First-principles data

Ni<sub>2</sub>ZnAl in Fm-3m, No. 225; PBE; magnetic moment: 0.00 μB per atom
Cs<sub>2</sub>FeO(PO<sub>4</sub>) in Ama2, No. 40; r2SCAN+U; maximum magnetic moment on an individual atom: 3.67 Bohr magnetons; magnetization: 0.00 T; energy advantage of parallel spin alignment over the best alternative arrangement: -218 meV per magnetic atom